{"compound": "Sc4Ru3Ag", "space_group": "P4/mmm", "method": "DFT-r2SCAN", "heat of formation [eV per atom]": -0.55}
{"compound": "Al1 Hf1 Mo1", "space_group": "Imma, #74", "method": "DFT-r2SCAN", "average net Bader charge per Hf atom [e]": 1.24, "average net Bader charge per Mo atom [e]": -1.74, "average net Bader charge per Al atom [e]": 0.50}
{"compound": "Mn1 Ru1 Sn1 Ta1", "space_group": "F-43m, #216", "method": "DFT-r2SCAN", "valence-band separation Ev1 − Ev2 [eV]": 0.00}
{"compound": "GdCu4In", "space_group": "F-43m", "method": "DFT-r2SCAN", "number of electrons in occupied 5s states per In atom": 1.2, "occupied In 5s band center relative to the Fermi level [eV]": -6.19, "number of electrons in occupied 5p states per In atom": 2.8, "occupied In 5p band center relative to the Fermi level [eV]": -2.75}
{"compound": "Ag2TcO2F4", "space_group": "C2/m", "method": "DFT-r2SCAN", "hole effective mass along [101] [m_0]": 0.62, "mh* along b [m_0]": 9.1, "hole effective mass mh* at 4° to the [10−1] axis [m_0]": 19}
{"compound": "Ge2 La6 S14 V1", "space_group": "P3, #143", "method": "DFT-r2SCAN", "distance to the convex hull [meV/atom]": 0.0, "cohesion energy [eV per atom]": 5.29, "density [g/cm^3]": 4.51}
{"compound": "Rb2GeSe3", "space_group": "C2/m", "method": "r2SCAN+rVV10", "selenium 4p band centre (filled states only, valence band top at zero) [eV]": -1.39}
{"compound": "C2 Cs2 O6 Pt1", "space_group": "C2/m, #12", "method": "DFT-r2SCAN", "heat of formation [eV per atom]": -1.51}
{"compound": "Ca2MgPtAl3Ge2", "space_group": "Amm2", "method": "DFT-r2SCAN", "avg. Bader vol. (Ca) [Å^3]": 13.1, "avg. Bader vol. (Mg) [Å^3]": 6.5, "avg. Bader vol. (Pt) [Å^3]": 39.1, "avg. Bader vol. (Al) [Å^3]": 11.0, "avg. Bader vol. (Ge) [Å^3]": 34.2}
{"compound": "CaIrTeO6", "space_group": "P-31c", "method": "DFT-r2SCAN", "principal EFG component Vzz at the O site [×10²¹ V/m²]": -12.3, "ηQ(O)": 0.68, "unsigned quadrupole coupling constant (QCC) of O [MHz]": 7.64, "highest O NQR frequency [MHz]": 2.13}
{"compound": "Ca4 Sc1 Zn5", "space_group": "P4/mmm, #123", "method": "DFT-r2SCAN", "smallest zinc–zinc separation d_min [Å]": 2.86, "closest Sc–Zn contact distance [Å]": 2.90, "closest Ca–Zn contact distance [Å]": 3.13}
{"compound": "In1 Ru2 Si1", "space_group": "P4/mmm, #123", "method": "DFT-r2SCAN", "modulus of rigidity (G) [GPa]": 90.7, "elastic modulus [GPa]": 238, "transverse contraction ratio": 0.31, "density [g/cm^3]": 9.97, "bulk modulus [GPa]": 212, "universal anisotropy": 0.34}
{"compound": "Ga1 La1 Zr1", "space_group": "P4/nmm, #129", "method": "DFT-r2SCAN", "lanthanum 5d density of states at the Fermi energy per eV per lanthanum atom": 0.84, "lanthanum 4f density of states at the Fermi energy per eV per lanthanum atom": 0.089, "zirconium 4d density of states at the Fermi energy per eV per zirconium atom": 1.25, "gallium 4s density of states at the Fermi energy per eV per gallium atom": 0.033, "gallium 4p density of states at the Fermi energy per eV per gallium atom": 0.46}
{"compound": "Pb2PtF8", "space_group": "C2/m", "method": "DFT-r2SCAN", "r2SCAN Eg w/o SOC [eV]": 2.14}
{"compound": "Au1 Ba1 S3 Sc1", "space_group": "P21/m, #11", "method": "DFT-r2SCAN", "average net Bader charge per Ba atom [e]": 1.49, "average net Bader charge per Au atom [e]": -0.01, "average net Bader charge per Sc atom [e]": 1.87, "average net Bader charge per S atom [e]": -1.12}
{"compound": "Al1 Co28", "space_group": "I-43m, #217", "method": "DFT-r2SCAN", "on-site magnetic moment m_Al [Bohr magnetons]": -0.09}
{"compound": "C10H10N8", "space_group": "P21/c, #14", "method": "r2SCAN+rVV10", "distance to the convex hull [meV/atom]": 222, "cohesion energy [eV per atom]": 4.93, "density [g/cm^3]": 1.57}
{"compound": "CuFeAlO4", "space_group": "P4122", "method": "r2SCAN+U", "distance to the convex hull [meV/atom]": 70, "density [g/cm^3]": 5.01}
{"compound": "La6AgSe5", "space_group": "C2/m", "method": "r2SCAN+rVV10", "imaginary part of the interband dielectric function at 0.5 eV": 51, "imaginary part of the interband dielectric function at 0.75 eV": 48, "imaginary part of the interband dielectric function at 1 eV": 40, "imaginary part of the interband dielectric function at 1.25 eV": 18, "imaginary part of the interband dielectric function at 1.5 eV": 7.9, "imaginary part of the interband dielectric function at 2 eV": 3.1}
{"compound": "Nb2 Ru1 Zn3", "space_group": "P63/mmc, #194", "method": "DFT-r2SCAN", "modulus of rigidity (G) [GPa]": 76.8, "elastic modulus [GPa]": 201, "transverse contraction ratio": 0.31, "density [g/cm^3]": 8.96, "bulk modulus [GPa]": 176, "universal anisotropy": 0.30}
{"compound": "RhSbS3", "space_group": "Pnma", "method": "DFT-HSE06", "theoretical band-gap energy [eV]": 1.24}
{"compound": "La2 N2 Pd1", "space_group": "I4/mmm, #139", "method": "DFT-r2SCAN", "number of electrons in occupied 5d states per La atom": 1.5, "lanthanum 5d band centre (filled states only, valence band top at zero) [eV]": -2.19, "number of electrons in occupied 4f states per La atom": 0.2, "lanthanum 4f band centre (filled states only, valence band top at zero) [eV]": -1.57, "number of electrons in occupied 4d states per Pd atom": 9.0, "palladium 4d band centre (filled states only, valence band top at zero) [eV]": -2.57}
{"compound": "HfRhAu2", "space_group": "Pmmn", "method": "DFT-r2SCAN", "intraband plasma frequency [eV]": 4.04, "vF,rms [×10⁵ m/s]": 4.76, "ρ0 × λ [×10⁻¹⁶ Ω m²]": 15.6, "lowest plasma frequency ωp [eV]": 3.22, "maximum Drude plasma frequency [eV]": 4.42, "best-axis ρλ [×10⁻¹⁶ Ω m²]": 13.5}
{"compound": "Bi1 In1 Pd2", "space_group": "P4/mmm, #123", "method": "DFT-r2SCAN", "palladium 4d density of states at the Fermi energy per eV per palladium atom": 0.21, "indium 5s density of states at the Fermi energy per eV per indium atom": 0.094, "indium 5p density of states at the Fermi energy per eV per indium atom": 0.34, "bismuth 6s density of states at the Fermi energy per eV per bismuth atom": 0.085, "bismuth 6p density of states at the Fermi energy per eV per bismuth atom": 0.48}